DFT results

[LC-ωPBE-D3(BJ)/SMD//B3LYP-D4] aqueous hydrolytic cleavage of the Si-O bond of Si(OSiH3)3-OH (SiO2 cluster model) with acetic acid assistance, 1 M etchant, 3 more waters treated explicitly, associative channel, distinct from the lowest-lying path found (remark: this method missed its lab check): Δ‡G at 25 °C (greatest increase from the reactants or any preceding local minimum) = 69.4 kJ mol⁻¹
[r2SCAN-D4/SMD//B3LYP-D4] aqueous cleavage of the Si-O bond of Si(OH)2-O in the ring Si(OH)2O(SiH2O)4 (a cluster model of SiO2) by F⁻ with NH4⁺, with 3 extra water molecules treated explicitly, 1 mol L⁻¹ preassembled etchant, via an associative pathway (remark: this method missed its lab check): Δ‡G at 25 °C (greatest increase from the reactants or any preceding local minimum) = 52.5 kJ mol⁻¹, per-bond log10 TST rate (rate in s⁻¹) for 1 M preassociated etchant at T = 25 °C = 3.6